compound & system & functional & remark & result \\
\hline
low quartz (silica) & vacancy–C complex (Va$_\text{O}$–C$_\text{Si}$), charge +2, C1 symmetry, local vibrational mode: the highest of 2 found about its light atoms, mainly a stretch of O-C & PBEsol at r²SCAN's lattice & its lab check passed, but had no case like this; further local modes may be missing & harmonic vibrational frequency 1523 cm^-1 \\
(110)-oriented silicon with hydrogen surface termination outside the reaction site & band of the Si-H stretch of SiH bonded to Si (one mode per cell) at the reacting site after the step SiH2Cl* → SiH* + HCl(g) (at two bonded surface atoms (Si-SiH2Cl and Si-H)), 1.3 nm² supercell & rev-vdW-DF2 & the product may have lower forms & harmonic frequency 1939 cm^-1 \\